Calculated properties

Crystal & Case & Theory & Remark & Result \\
\hline
c-Si & oxygen in an interstitial position paired with zinc at a substitutional site (O_i–Zn_Si), charge 0, C2v symmetry, local vibrational mode: the only one & HSE06 at r2SCAN's lattice & - & harmonic wavenumber (64-site cell, one k-point) 765 cm-1 \\
amorphous SiO2 with 4.1 OH per nm² & band of the O-H stretch of OH bonded to Si (2 modes per cell) at the reacting site before the step O-H* + SiMe3Cl → O-SiMe2Cl* + CH4, 1.5 nm² cell & rev-vdW-DF2 & such values missed their lab check in r2SCAN+rVV10; one small patch, and a learned potential made the glass & harmonic wavenumber (intensity-weighted mean) 3716 cm-1 \\